- polar orthorhombic (Pca21) Hf0.25Zr0.75O2 with uncompensated vacancies on 3.12% of the O sites, stress-free, one quasi-random Zr24Hf8O62 cell, uniform polarization reversal with oxygen crossing the cation planes, through Pbcm: r²SCAN (remark: not checked against measurements) switching barrier 136.9 meV per formula unit, energy of the reversed state relative to the start, with the dopants left in place 3.7 meV per formula unit, spontaneous polarization (half the charge switched along c) 66.5 μC/cm²
- Sc,F-codoped polar orthorhombic ZrO₂ (Pca2₁) with Sc on 12.5% of cation sites and F on 6.25% of anion sites, zero stress, single Zr₂₈Sc₄O₆₀F₄ SQS cell, homogeneous polarization switching with polar and spacer layers interchanged: HSE06 on r²SCAN+rVV10 geometries (remark: not checked against measurements) switching barrier 73.6 meV per formula unit
- wurtzite AlN with Gd on 8.33% of the cation sites, (0001) film at -3% biaxial strain, one quasi-random Al44Gd4N48 cell, uniform polarization reversal through the layered hexagonal structure: PBEsol (remark: not checked against measurements) switching barrier 616.9 meV per formula unit, energy of the reversed state relative to the start, with the dopants left in place 0.7 meV per formula unit
- polar orthorhombic (Pca21) Hf0.5Zr0.5O2 with Ti on 12.5% of the cation sites, stress-free, one quasi-random Hf14Zr14Ti4O64 cell, lowest unconstrained path found for polarization reversal in 32 formula units: HSE06 on r²SCAN+rVV10 geometries (remark: not checked against measurements; may be too low; the saddle is unconfirmed) switching barrier 19.2 meV per formula unit
- In,Nb-codoped polar orthorhombic Hf₀.₅Zr₀.₅O₂ (Pca2₁) with 12.5% In and 12.5% Nb on the cation sites, zero stress, single Hf₁₂Zr₁₂In₄Nb₄O₆₄ SQS, homogeneous polarization switching via Pbcm, O ions crossing the cation planes: LDA (remark: not checked against measurements) switching barrier 130.4 meV per formula unit, energy of the reversed state relative to the start, with the dopants left in place 2.0 meV per formula unit, spontaneous polarization (half the charge switched along c) 66.9 μC/cm²
- Er-doped wurtzite GaN with Er on 33.3% of cation sites, no applied stress, one quasirandom Ga₃₂Er₁₆N₄₈ supercell, lowest-energy route found for polarity inversion of 48 f.u., path unconstrained: r²SCAN (remark: not checked against measurements) switching barrier 58.6 meV per formula unit
- gadolinium- and scandium-doped Pca2_1 HfO₂ with the two dopants on 3.12% and 3.12% of the cation sites respectively and 1.56% of the O sites vacant for charge compensation, zero stress, single Hf₃₀GdScO₆₃ SQS, homogeneous polarization switching via Pbcm, O ions crossing the cation planes: HSE06 on r²SCAN+rVV10 geometries (remark: not checked against measurements) switching barrier 192.4 meV per formula unit
- polar orthorhombic (Pca21) ZrO2 with Sc on 6.25% of the cation sites and compensating vacancies on 1.56% of the O sites, (001) film at -2% biaxial strain, one quasi-random Zr30Sc2O63 cell, uniform polarization reversal with oxygen crossing the cation planes, through Pbcm: HSE06 on r²SCAN+rVV10 geometries (remark: not checked against measurements; the band's highest image may be no saddle) switching barrier 146.2 meV per formula unit